Simulation summary

* La2MnAlO6 in P4/mmm: DFT-PBE magnetization M 0.33 μB/atom
* CsV3NbO9 in Pmn21: DFT-r2SCAN magnetization M 0.21 μB/atom
* MnCoIr in Imma: DFT-r2SCAN (remark: not the ground state) magnetization M 2.08 μB/atom
* HfV3O8 in C222: LAK magnetization M 0.25 μB/atom
* MoSnO4 in Cmmm, +1.2% [010]/[100] shear strain: DFT-PBEsol magnetization M 0.00 μB/atom
* Cu2CdSnO4 in P-3m1, at 20 GPa: DFT-r2SCAN magnetization M 0.06 μB/atom
* V2TaNbO8 in C2/m, +3% (100) biaxial strain: DFT (LDA) magnetization M 0.31 μB/atom
* HfCrN2 in P3m1, using the HfWN2 cell parameters: DFT-PBEsol magnetization M 0.59 μB/atom